Relaxed structures from a DFT study of the reaction RuCl4* → RuCl3* + Cl* on Ru(0001) precovered with 5.9 CH3 per nm²

They can include metastable forms and reference structures, such as a clean host or a free molecule. Learned potentials proposed many of the starting structures, and made any amorphous part.

A slab (C6H18Ru64), relaxed in rev-vdW-DF2 with the first 32 atoms held:
88
Lattice="10.8425 0 0 -5.4212 9.3898 0 0 0 25" pbc="T T F"
Ru 0 1.565 6
Ru 2.711 1.565 6
Ru 5.421 1.565 6
Ru 8.132 1.565 6
Ru -1.355 3.912 6
Ru 1.355 3.912 6
Ru 4.066 3.912 6
Ru 6.777 3.912 6
Ru -2.711 6.26 6
Ru 0 6.26 6
Ru 2.711 6.26 6
Ru 5.421 6.26 6
Ru -4.066 8.607 6
Ru -1.355 8.607 6
Ru 1.355 8.607 6
Ru 4.066 8.607 6
Ru 1.355 0.783 8.138
Ru 4.066 0.783 8.138
Ru 6.777 0.783 8.138
Ru 9.487 0.783 8.138
Ru 0 3.13 8.138
Ru 2.711 3.13 8.138
Ru 5.421 3.13 8.138
Ru 8.132 3.13 8.138
Ru -1.355 5.477 8.138
Ru 1.355 5.477 8.138
Ru 4.066 5.477 8.138
Ru 6.777 5.477 8.138
Ru -2.711 7.825 8.138
Ru 0 7.825 8.138
Ru 2.711 7.825 8.138
Ru 5.421 7.825 8.138
Ru 2.719 1.552 10.221
Ru -2.702 6.257 10.247
Ru 2.713 6.265 10.241
Ru 4.069 8.602 10.246
Ru -0.01 1.554 10.285
Ru 5.421 1.554 10.294
Ru 8.146 1.571 10.272
Ru -1.355 3.903 10.269
Ru 1.367 3.924 10.268
Ru 4.069 3.913 10.269
Ru 6.79 3.898 10.269
Ru 0.019 6.242 10.274
Ru 5.421 6.25 10.266
Ru -4.052 8.606 10.27
Ru -1.354 8.619 10.278
Ru 1.374 8.595 10.26
Ru 1.381 0.758 12.319
Ru 6.773 0.786 12.335
Ru 2.729 3.076 12.295
Ru 8.143 3.107 12.316
Ru 0.004 3.162 12.341
Ru -1.395 5.491 12.32
Ru 6.825 5.493 12.316
Ru -2.724 7.773 12.344
Ru 0.02 7.83 12.316
Ru 2.754 7.808 12.339
Ru 5.402 7.832 12.331
Ru 9.484 0.751 12.362
Ru 5.432 3.176 12.356
Ru 1.34 5.415 12.368
Ru 4.09 5.413 12.353
Ru 4.103 0.743 12.48
C 2.671 1.465 14.041
C 4.082 8.545 14.049
C -2.716 6.31 14.094
C 0.073 9.346 14.055
H 1.589 1.08 14.222
C 0.726 4.512 14.248
C 4.674 4.506 14.245
H 6.527 0.414 14.279
H 2.589 2.565 14.296
H 0.168 3.514 14.336
H 5.254 3.518 14.342
H 0.229 8.223 14.266
H 9.474 0.193 14.48
H -1.821 5.81 14.526
H 7.244 5.807 14.544
H -2.717 7.358 14.499
H 3.18 8.004 14.454
H 4.97 8.036 14.505
H 1.654 4.348 14.816
H 3.745 4.317 14.802
H 0.094 5.212 14.814
H 5.289 5.218 14.817
H 4.905 0.287 14.921
H 3.191 1.045 14.914
